Simulation summary

Q: What does r²SCAN give for an O atom (neighbours Ga at 1.88 Å (which has 4 O), Ga at 1.96 Å (4 O), In at 2.16 Å (6 O), In at 2.44 Å (4 O); 4.36 Å from the defect) at an O vacancy holding one H (charge 0; as H on metal; the missing O was bonded to 1 Ga and 2 Zn; nearest metals Ga at 1.7 Å, Zn at 2.1 Å, In at 2.6 Å, Zn at 3.0 Å and Zn at 3.4 Å) in glassy InGaZnO<sub>4</sub> (remark: a learned potential made the glass; this form is never the stable one in HSE06)?
A: The s-channel spin population in the atom's projector augmented-wave sphere is 0.009 electrons and the n<sub>p</sub>↑ − n<sub>p</sub>↓ within the atomic PAW sphere is 0.052 electrons.